PBEsol ΔSCF on r2SCAN+rVV10 geometries gives a surface Mo atom (bonded to H and 10 Mo, and to Si of the adsorbate; level with the adsorbate-free surface's top heavy atom) beside the adsorbed product of the step SiHMe3 → SiMe3* + H* on adsorbate-free Mo(110) (areal coverage of 0.89 per square nanometer) (remark: its lab check passed, but had no case like this; the product may have lower forms) a binding energy of the Mo 3d5/2 photoemission line (zero at the Fermi level, calibrated using one measured line) of 227.69 eV and a Mo 3d5/2 BE shift from the substrate signal of -0.21 eV.